DFT results

At the rev-vdW-DF2//r2SCAN+rVV10 level, the etch step *MoO2 + *Cl → MoO2Cl(g) (the Mo is an adatom, and takes Cl from the terrace) on Mo(110) whose terrace holds 5.4 Cl atoms per nm² (surface unit cell of 1.12 nm²) (remark: not checked against measurements; the initial surface has a lower form; the open-shell product is less sure) shows a reaction energy (to the separated products) of 4.69 eV.

According to rev-vdW-DF2//r2SCAN+rVV10, the reaction MoCl5 → MoCl4* + Cl* at a full inhibitor layer of 3-hexyne (bound by hexyne + H* → C6H11*; 2.7 per nm²), less one molecule per cell, on amorphous TiO2 surface with an OH density of 4.1 nm⁻² (1.46 nm² surface unit cell) (remark: not checked against measurements; one patch of a glass that a learned potential made) has a reaction energy (from the separated reactants to the adsorbed products) of -1.13 eV.

According to RPBE//rev-vdW-DF2, the elementary step Ru(OH)F4* + H* → RuF4* + H2O* on Ru(0001) (remark: this method puts whole depositions too far uphill) has a reaction energy (each species adsorbed separately) of 0.27 eV.

At the rev-vdW-DF2 level, loss of one Br atom from adsorbed SiBrI3 to the surface, forming SiI3* and Br*, on Si-terminated NbSi2(10-12) (remark: not checked against measurements) shows a reaction energy (each species adsorbed separately) of -1.54 eV.

At the HSE06-D3(BJ)//r2SCAN+rVV10 level, the reaction Cl* + H* → HCl(g) (recombinative desorption) at the two atoms of one dimer (Si-Cl and Si-H) on H-terminated Si(001)-(2×1) apart from the reaction site, with one As atom in the nearest equivalent top-layer site not bonded to the reaction site (H-free As, 2.36 nm² cell) (remark: not checked against measurements) shows a reaction energy (to the separated products) of 3.00 eV, a reaction energy (to the adsorbed products, before desorption) of 2.66 eV and a desorption energy of the gaseous product of 0.33 eV.

According to r2SCAN+rVV10, the reaction GaCH3(g) + H* → GaH(CH3)* (insertion in a surface bond) at a surface Al atom on H-covered AlN(0001) (H on three top atoms in four, 1.00 nm² cell) (remark: not checked against measurements; other bonds change too) has a reaction energy (from the separated reactants to the product) of -2.88 eV.

At the rev-vdW-DF2 level, the reaction Ir(acac)(CO)2* → Ir(CH3C(O)CC(CH3)O)(CO)2* + H* on Ir(111) (acac: acetylacetonate) (remark: this method puts whole depositions too far uphill) shows a reaction energy (each species adsorbed separately) of -0.22 eV.

According to r2SCAN+rVV10//rev-vdW-DF2, NH2N* dissociation to NHN* + H* at the (111) surface of nickel (remark: not checked against measurements) has a reaction energy (each species adsorbed separately) of 0.25 eV.

According to optB88-vdW//r2SCAN+rVV10, the reaction [C2H5O]* + MoCl5 → Cl* + [C2H5O]MoCl4 at a full inhibitor layer of ethanol (bound by EtOH + OH* → C2H5O* + H2O; 5.4 per nm²) on amorphous Al2O3 surface with an OH density of 7.2 nm⁻² (1.11 nm² surface unit cell) (remark: not checked against measurements; one patch of a glass that a learned potential made; the slab has a lower form) has a reaction energy (from the separated reactants to the separated products) of -0.33 eV.

At the rev-vdW-DF2 level, the decomposition of chemisorbed or physisorbed CH3CH(CH3)CH3 to surface-bound CH3CH(CH2)CH3 and H on Al/Rh-terminated RhAl(110) (remark: not checked against measurements) shows a reaction energy (each species adsorbed separately) of 0.39 eV.

At the r2SCAN+rVV10//rev-vdW-DF2 level, the reaction CHNH* → HCN* + H* on Al/Sc-terminated Al3Sc(111) (remark: not checked against measurements) shows a reaction energy (each species adsorbed separately) of 0.12 eV.

According to optB88-vdW//rev-vdW-DF2, the reaction Ta(CH3)* → Ta* + CH3* on N-terminated ε-TaN(10-11) (remark: this method puts whole depositions too far uphill) has a reaction energy (each species adsorbed separately) of 0.41 eV.

At the RPBE//rev-vdW-DF2 level, the reaction cyclo[CH2CH2CHCHCH]* → CpH* + H* on Si-terminated tetragonal MoSi2(112) (remark: not checked against measurements; the surface itself rearranges) shows a reaction energy (each species adsorbed separately) of -0.25 eV.

According to r2SCAN+rVV10//rev-vdW-DF2, the reaction AlH2Cl* → AlH2* + Cl* on Al/Ni-terminated NiAl(110) (remark: this method puts whole depositions too far uphill) has a reaction energy (each species adsorbed separately) of 0.47 eV.

At the r2SCAN+rVV10//rev-vdW-DF2 level, CH3OH(ads) → CH3(ads) + OH(ads) on Mo3Si(110) with Si termination (remark: not checked against measurements) shows a reaction energy (each species adsorbed separately) of -1.08 eV.

According to r2SCAN on r2SCAN+rVV10 geometries, the reaction Si-N + H2O → Si-OH + H-N of one molecule with one Si-N bond in amorphous SiOCN containing 11 atomic percent hydrogen (modeled as Si40O40N18C10H14) (one representative bond, length 1.76 Å, reacting Si center with 2 O and 2 N neighbors, departing N with 3 Si at 119° and 124° relative to the bond) (remark: the same calculation in r2SCAN+rVV10 missed its lab check on reaction energies; the glass is a bond-switching model; includes a lasting rearrangement of the glass) has a reaction energy (from the free gas and the empty glass, negative if favourable) of 0.51 eV.